First-principles data

Crystal  Method  Electric dipole magnitude [D]
gaseous TiH2Cp2  ωB97X-D3(BJ)  2.23